Computed values

r²SCAN gives Cl migration along a Σ3 [1-10](112) symmetric tilt boundary of bcc-W (remark: this method missed its lab check; metastable, as the host can rebuild around the defect) a diffusion barrier of the Cl interstitial or interstitialcy along [1-10] of 1.50 eV and a diffusion barrier of the Cl interstitial or interstitialcy along [11-1] of 1.41 eV.
RPBE//rev-vdW-DF2 gives N2H4* → 2 NH2* on CO-precovered Rh(111) (9.9 CO/nm²) (supercell area of 1.01 nm²) (remark: not checked against measurements) a reaction energy at infinite separation of the adsorbed species of -0.20 eV.
HISS gives a substitutional O impurity in Si (silicon) (total spin moment of 0 μB in the 0 charge state and 1 μB in the -1 charge state) (remark: it has rearranged away from the named sites; a lower electronic state was found; such values missed their lab check) a Franck–Condon energy EFC in final charge state 0, from the ground-state geometry of initial charge state -1 of 0.16 eV, a SHR in charge state 0, from the geometry of charge state -1 of 11, an effective phonon energy at charge 0, 0/-1 configuration coordinate of 14 meV, a Franck–Condon energy EFC in final charge state -1, from the ground-state geometry of initial charge state 0 of 0.20 eV, a SHR in charge state -1, from the geometry of charge state 0 of 12 and an effective phonon energy at charge -1, 0/-1 configuration coordinate of 17 meV.
ωB97M-V//r²SCAN+rVV10 gives the reaction Ba* + 2 F* + 2 Si(CH3)3(OCH3)(g) → Ba vacancy + Ba(OCH3)2(g) + 2 SiF(CH3)3(g) at a top Ba atom (originally bonded to 7 F) on (111) facet of BaF2 (1.48 nm² supercell) (remark: r2SCAN+rVV10 missed its lab check on which materials etch) an overall ΔE per removed atom of 6.66 eV.
ωB97M-V/C-PCM//B3LYP-D4 gives HF2⁻ attack on a Si(GeH3)(OH)F-GeH3 cluster representing SiGe with Si–Ge bond rupture in aqueous medium (extra explicit waters: 3, etchant: 1 M, mechanism: associative) (remark: this method missed its lab check; the vibrations don't confirm a saddle) a ΔG of TS2 vs. separated reactants (Si–Ge cleavage, 25 °C) of 36.1 kJ/mol.
r²SCAN+rVV10//rev-vdW-DF2 predicts that Si2H6* → SiH3SiH2* + H* on TaSi2(10-12), Si-terminated, 7.9 CH3O nm⁻² precoverage (supercell area of 1.53 nm²) (remark: the same calculation in rev-vdW-DF2 missed its lab check on clean surfaces' barriers; the layer has a lower arrangement that the search missed; the surface itself rearranges; counts from the reactant's rearranged layer; the top may be too high, as its layer is in a higher form than the reactant's; the search may have missed a lower arrangement of the layer; may include a further rebuilding of the surface; the barrier may be far too high, as the top wasn't joined to the reactant; any barrier to entering the layer is left out; no saddle, as the path falls straight to the products) has a maximum energy along the proposed reaction path, relative to the gas-phase reactant of 0.26 eV.
finite-field PBEsol gives those unreacted O-H bonds that were held in place (3 per cell) around the step O-H* + SiMe3Cl → O-SiMe2Cl* + CH4 on α-cristobalite SiO2(101) with 4.9 single silanols per nm² (1.6 nm² cell) (remark: not checked against measurements; each bond is taken as a local mode) a total integrated IR intensity of their stretching bands before the step (out-of-plane polarization) of 23 km/mol.
optB88-vdW//rev-vdW-DF2 predicts that the reaction HF* → F* + H* on Si-terminated MnP-type RhSi(011) (axes b < a < c) precovered with 10.1 F per nm² (supercell area of 1.58 nm²) (remark: the same calculation in rev-vdW-DF2 missed its lab check on clean surfaces' barriers; the layer has a lower arrangement that the search missed; the surface itself rearranges; counts from the reactant's rearranged layer; the top may be too high, as its layer is in a higher form than the reactant's; may include a further rebuilding of the surface; any barrier to entering the layer is left out) has an apparent activation energy relative to the gas-phase reactant of 0.08 eV.
r²SCAN gives α-tungsten monoboride (remark: not checked against measurements) an a-axis Drude plasma energy squared of 39.9 eV² and a ħ²ω_p² (Drude, E ∥ c) of 24.6 eV².
r²SCAN molecular dynamics gives one impact of a neutral 15 eV Ar atom on bare p(2×2)-reconstructed Si0.5Ge0.5(100) surface with buckled dimers (normal incidence, aimed 0.1 Å from the highest Si atom, along a line passing 0.10 Å from Si 0.9 Å below the top and 1.97 Å from Ge 3.1 Å below the top, slab at 0 K, depths measured down from the host's highest atom, negative above it) (remark: one trajectory, not a mean) a kinetic energy of the target slab 294.9 fs into the simulation of 3.11 eV and a kinetic energy of the target slab 504.6 fs into the simulation of 4.77 eV.
r²SCAN+rVV10 gives the reaction N-H* + N-Ga(NH2)2* → (N)2Ga(NH2)* + NH3 (condensation; following N-H* + GaMe3 → N-GaMe2* + CH4 and then N-GaMe2* + NH3 → N-GaMe(NH2)* + CH4 and then N-GaMe(NH2)* + NH3 → N-Ga(NH2)2* + CH4; the grafted Ga is bonded to one N and one NH2 of the surface) on NH2- and H-covered AlN(10-10), each outermost Al bearing one NH2 and each outermost N one H (0.93 nm² supercell) a qB(reacting Ga, TS) of 1.70 e.
r²SCAN+rVV10//rev-vdW-DF2 predicts that CH3CH2I* → CH3CHI* + H* on Ru(0001) already carrying 5.9 × 10¹⁴ CH3/cm² (supercell area of 1.02 nm²) (remark: not checked against measurements; an adsorbed state may be short-lived) has a reaction energy at infinite separation of the adsorbed species of 0.10 eV.
RPBE on r²SCAN+rVV10 geometries gives one Sr adatom on free-standing monolayer 1H-MoS2 with one Mo replaced by Nb (remark: the same calculation in r2SCAN+rVV10 missed its lab check) a binding energy at the most stable site, relative to the free atom (positive = bound) of 2.50 eV, a ΔETS for atom permeation, referenced to the gas-phase atom of 7.12 eV, an energy at the most stable site relative to an adatom on the pristine sheet of -1.80 eV and an ETS for penetration vs. adatom on the pristine sheet of 7.82 eV.
HSE gives the complex formed by a Mg dopant on an Al site and a Zr dopant on an Al site in α-aluminum oxide (charge -1, spin 1/2, about C1 symmetry, nucleus: O with 3 Al at 1.80 to 1.95 Å and 1 Zr at 2.09 Å, 2.09 Å from the atom with the most spin) a ¹⁷O HFC principal value Aii (lowest in magnitude) of 5.92 MHz, an intermediate-magnitude principal value of the ¹⁷O hyperfine tensor of 6.31 MHz, a ¹⁷O principal hyperfine coupling constant (largest in magnitude) of -11.5 MHz and a core-polarization contribution to the ¹⁷O isotropic hyperfine coupling constant of 2.97 MHz.
HISS gives the complex formed by a Ge dopant on a Si site and a Ge dopant on a Si site in beta-silicon nitride (overall spin moment 1 μB when the defect charge is -1, 0 μB when it is -2, metastable arrangement when it is -2) (remark: one charge is never the lowest (negative U); such values missed their lab check) a Franck–Condon energy EFC in final charge state -1, from the ground-state geometry of initial charge state -2 of 1.64 eV, a SHR in charge state -1, from the geometry of charge state -2 of 37, an effective phonon energy at charge -1, -1/-2 configuration coordinate of 41 meV, a Franck–Condon energy EFC in final charge state -2, from the ground-state geometry of initial charge state -1 of 1.39 eV, a SHR in charge state -2, from the geometry of charge state -1 of 29 and an effective phonon energy at charge -2, -1/-2 configuration coordinate of 43 meV.
LAK on r²SCAN geometries gives an O atom (bonded to 2 Ga and 1 Zn at 1.82 to 2.05 Å) in a-InGaZnO (In:Ga:Zn = 1:3:6) (defect-free, melt-quenched sample 7) (remark: such values missed their lab check; a learned potential made the glass) an electric quadrupole coupling constant C_Q of the O-17 nucleus of 4.99 MHz.